First-principles data

| Formula | Symmetry | Case | Theory | Remark | Orbital MR (B ⊥ I, Bλ = 100 T nm, three-axis average) [%] | Orbital MR (B ⊥ I, Bλ = 1000 T nm, three-axis average) [%] | Orbital LMR at B × MFP = 100 T nm (mean of three axes) [%] | Orbital LMR at B × MFP = 1000 T nm (mean of three axes) [%] |
|---|---|---|---|---|---|---|---|---|
| La3Rh4Ge4 | Immm | r2SCAN structure, axes a < b < c | r2SCAN + Boltzmann transport with a constant mean free path | not checked against measurements | 2.4 | 63 | 0.55 | 10 |